First-principles data

formula, symmetry, method, result
wurtzite AlAs, P63mc, DFT (r2SCAN), largest electro-optic tensor element rij 0.75 pm/V; largest product of the cubed refractive index and the Pockels coefficient 18.4 pm/V; highest n³r normalized by the relative permittivity in the field direction 1.73 pm/V
Be2SeS, I-42d, DFT (r2SCAN), largest electro-optic tensor element rij 0.33 pm/V; largest product of the cubed refractive index and the Pockels coefficient 4.05 pm/V; highest n³r normalized by the relative permittivity in the field direction 0.55 pm/V
MgBe2Te3, Cc, r2SCAN and r2SCAN+rVV10, largest electro-optic tensor element rij 0.47 pm/V; largest product of the cubed refractive index and the Pockels coefficient 7.47 pm/V; highest n³r normalized by the relative permittivity in the field direction 0.91 pm/V
chalcopyrite BeGeN2, -, DFT (r2SCAN), largest electro-optic tensor element rij 0.13 pm/V; largest product of the cubed refractive index and the Pockels coefficient 1.38 pm/V; highest n³r normalized by the relative permittivity in the field direction 0.15 pm/V
Al2TeS2, I41md, r2SCAN and r2SCAN+rVV10, largest electro-optic tensor element rij 0.56 pm/V; largest product of the cubed refractive index and the Pockels coefficient 6.58 pm/V; highest n³r normalized by the relative permittivity in the field direction 0.89 pm/V
LiAlSe2, Pna21, DFT (r2SCAN), largest electro-optic tensor element rij 0.44 pm/V
CuAl3P2Se2, P-4m2, DFT (r2SCAN), largest electro-optic tensor element rij 0.39 pm/V; largest product of the cubed refractive index and the Pockels coefficient 7.63 pm/V; highest n³r normalized by the relative permittivity in the field direction 0.83 pm/V
Li2PO2N, Cmc21, DFT (r2SCAN), largest electro-optic tensor element rij 0.46 pm/V; largest product of the cubed refractive index and the Pockels coefficient 2.48 pm/V